Calculated properties

Task: estimate the OFR2 result for Cs2WCl4I2 (I4/mmm) (remark: doubtful: it includes the strain energy of another functional's geometry).
Answer: E_form -1.3 eV per atom

Q: What does MACE-MPA-0 (machine-learned potential) give for CoNi₂Se₄ (C2/m) (biaxial ε∥ = -0.5%, (010) plane)?
A: The volume is 17 Å³ per atom.

Task: estimate the optB88-vdW result for WIrNi₄ (F-43m).
Answer: electronic density of states near the Fermi level (within about 0.2 eV) 1.056 states/eV per atom

Q: What does r2SCAN+D3(BJ) give for CS₁₄ (R-3m) (pressure: 0.5 GPa)?
A: The mh* (harmonic average over directions) is 2.478 m_e.

Task: estimate the DFT-r2SCAN result for MnFe2Pt2Co5 (P4/mmm).
Answer: volume 12 Å³ per atom

Task: estimate the DFT-PBEsol result for Ni₂AgS₄ (P2/m).
Answer: volume 17 Å³ per atom

Q: What does DFT-PBEsol give for Ta₆FeP₂ (P-62m) (+2.25% shear, axes [1-100] and [11-20])?
A: The electronic density of states near the Fermi level (within about 0.2 eV) is 0.698 states/eV per atom, the elastic strain energy is 2.592 meV/atom and the shearing stress is 2.380 GPa.

Q: What does DFT-r2SCAN give for MgGeS₂ (P4/mmm)?
A: The cell length a is 3.748 Å, the c-axis lattice parameter is 5.293 Å, the density is 3.598 g/cm^3 and the nearest-neighbor distance averaged over all atoms is 2.646 Å.